{"formula": "monoclinic PtGe2Te2Se2", "sg": "C2/m", "case": "hole carriers", "xc": "HSE06 with spin–orbit coupling", "Seebeck coefficient at 600 K (doping 1e+18 per cm³) [μV/K]": 231, "Seebeck coefficient at 600 K (doping 1e+19 per cm³) [μV/K]": 395, "Seebeck coefficient at 600 K (doping 1e+20 per cm³) [μV/K]": 210, "Seebeck coefficient at 600 K (doping 1e+21 per cm³) [μV/K]": 60}
{"formula": "GaVO4", "sg": "Cmcm", "xc": "r²SCAN", "remark": "without LO-TO splitting", "highest zone-center phonon frequency [cm-1]": 963}
{"formula": "CoSb2-type iridium pernitride", "xc": "HSE06 with spin–orbit coupling", "undoped Seebeck coefficient with scattering by density of states (600 K) [μV/K]": 846, "undoped Seebeck coefficient with scattering by density of states (900 K) [μV/K]": 558}
{"formula": "orthorhombic Ta3S2", "sg": "Aem2", "case": "at 300 K", "xc": "r²SCAN", "median speed (heat carriers along the best direction) [km/s]": 1.7, "median lifetime (heat carriers along the best direction) [ps]": 34}
{"formula": "monoclinic GaZnCuSe3", "sg": "Cm", "case": "at 300 K", "xc": "r²SCAN", "lattice thermal conductivity within one 100 nm grain (a) [W/(m K)]": 3.5, "lattice thermal conductivity within one 100 nm grain (b) [W/(m K)]": 4.3, "lattice thermal conductivity within one 100 nm grain (c) [W/(m K)]": 3.2}
{"formula": "Heusler InAg2Li", "xc": "r2SCAN with spin–orbit coupling", "remark": "The undoped crystal's own electrons and holes change the coefficient by 10 μV/K or more up to 10²¹ per cm³ at 300 K, up to 10²¹ at 600 K and up to 10²¹ at 900 K, and the second set's often at heavier doping and lower temperature too. Those values hang on the overlap, and on giving electrons and holes the same relaxation time. r2SCAN can close a real gap", "undoped Seebeck coefficient with scattering by density of states (300 K) [μV/K]": -1, "undoped Seebeck coefficient with scattering by density of states (600 K) [μV/K]": -3, "undoped Seebeck coefficient with scattering by density of states (900 K) [μV/K]": -4}
{"formula": "orthorhombic Al2Sr5As6", "sg": "Pbam", "case": "at 300 K", "xc": "r2SCAN+rVV10", "lattice thermal conductivity [W/(m K)]": 2.7, "isotopically pure lattice thermal conductivity [W/(m K)]": 2.7, "lattice thermal conductivity in 100 nm grains [W/(m K)]": 1.9, "lattice thermal diffusivity [mm²/s]": 1.8, "isochoric heat capacity [MJ/(m³ K)]": 1.46, "heat capacity weighted anharmonic linewidth percent of frequency": 1.6}
{"formula": "Ce2O3", "sg": "P-3m1", "xc": "r2SCAN+U", "rms displacement along one axis at 0 K (Ce) [Å]": 0.033, "rms displacement along one axis at 0 K (O) [Å]": 0.062}